Calculated properties

formula; symmetry; system; method; ΔE_sub [eV]
B4 Ir3 Rh3 Sc2; No. 10; Pt_Ir (site 1 of 2), 1 in 6; r²SCAN; 0.14
Hf4 N5 Sc1; No. 12; P_N (site 1 of 3), 1 in 15; r2SCAN+D3(BJ)-ATM; 3.28